1. TiNb3Co4Ni2Al2 (Cm): vdW-DF-cx (remark: doubtful: it includes the strain energy of another functional's geometry) energy of mixing from Ti2Co2NiAl and Nb2Co2NiAl in the Cmmm structure 19.35 meV/atom